Calculated properties

CdSnZn2Te4 (C2/m) by r2SCAN -> frequency of the lowest Γ-point optical mode (negative values denote imaginary frequencies) 34.16 cm⁻¹
CsSrTlCl6 (#149) by PBEsol -> frequency of the lowest Γ-point optical mode (negative values denote imaginary frequencies) 15.85 cm⁻¹, average high-frequency dielectric constant 2.717, long-wavelength refractive index n_∞ averaged over polarisation directions 1.648, optical anisotropy Δn (n_e − n_o) -0.084